Task: estimate the PBEsol result for rhombohedral ordered In0.4Al0.6P (R3m, #160) ((0001) biaxial strain, ε = -2%).
Answer: conduction-band effective mass 0.34 m_0